{"formula": "boron monophosphide (BP)", "sg": "F-43m, cubic", "case": "intrinsic SF on (111)", "xc": "LDA on r2SCAN geometries", "planar fault energy [mJ/m²]": 43.3}
{"formula": "InP", "sg": "F-43m", "case": "antiphase boundary on (110), after sliding sideways from the ideal structure, with 10×10²⁰ free electrons per cm³", "xc": "HSE06 on r2SCAN geometries", "remark": "not checked against measurements; the cell has little or no gap", "planar fault energy [mJ/m²]": 417}
{"formula": "aluminium nitride (AlN)", "sg": "P6_3mc, hexagonal", "case": "IDB* inversion domain boundary on (10-10), 2% in-plane biaxial compression", "xc": "PBEsol on r2SCAN geometries", "remark": "not checked against measurements", "planar fault energy [mJ/m²]": 310}
{"formula": "gallium monoarsenide (GaAs)", "sg": "P6_3mc, hexagonal", "case": "intrinsic I_1 fault on the (0001) plane", "xc": "PBEsol on r2SCAN geometries", "remark": "not checked against measurements", "planar fault energy [mJ/m²]": -27.2}
{"formula": "Cu3Au", "sg": "Pm-3m, cubic", "case": "(111) CTB, 3% compressive strain normal to the plane, including the work done against the constant normal stress", "xc": "DFT-r2SCAN", "remark": "not checked against measurements", "planar fault energy [mJ/m²]": 37.8}
{"formula": "Au", "sg": "Fm-3m", "case": "intrinsic stacking fault on (111), under 2% tensile biaxial strain in the plane", "xc": "RPBE on r2SCAN geometries", "remark": "not checked against measurements", "planar fault energy [mJ/m²]": 53.2}
{"formula": "Cu3Pt", "sg": "Pm-3m, cubic", "case": "(111) complex stacking fault, fault vector 1/6[11-2]", "xc": "PBEsol on r2SCAN geometries", "remark": "the same calculation in r2SCAN missed its lab check", "planar fault energy [mJ/m²]": 120}
{"formula": "vanadium disilicide (VSi2)", "sg": "P6_222, hexagonal", "case": "stacking fault on the (0001) plane, fault vector 1/6[2-1-10]", "xc": "RPBE on r2SCAN geometries", "remark": "the same calculation in r2SCAN missed its lab check", "planar fault energy [mJ/m²]": 321}
{"formula": "beryllium monoxide (BeO)", "sg": "P6_3mc, hexagonal", "case": "IDB* inversion domain boundary on (10-10), ε_⊥ = +3% (tension positive), energies as enthalpies at the resulting constant normal stress", "xc": "DFT-r2SCAN", "remark": "not checked against measurements", "planar fault energy [mJ/m²]": 182}
{"formula": "copper (Cu)", "sg": "Fm-3m, cubic", "case": "(111) CTB, 3% compressive strain normal to the plane, including the work done against the constant normal stress", "xc": "PBEsol on r2SCAN geometries", "remark": "not checked against measurements", "planar fault energy [mJ/m²]": 28.8}
{"formula": "zinc(II) sulfide (ZnS)", "sg": "F-43m, cubic", "case": "intrinsic SF on (111), 2×10²⁰ h⁺/cm³ in the valence band", "xc": "DFT-r2SCAN", "remark": "not checked against measurements", "planar fault energy [mJ/m²]": 12.5}
{"formula": "ZnTe", "sg": "F-43m", "case": "antiphase boundary on (110), after sliding sideways from the ideal structure, under 2% compressive biaxial strain in the plane", "xc": "LDA on r2SCAN geometries", "remark": "not checked against measurements", "planar fault energy [mJ/m²]": 1167}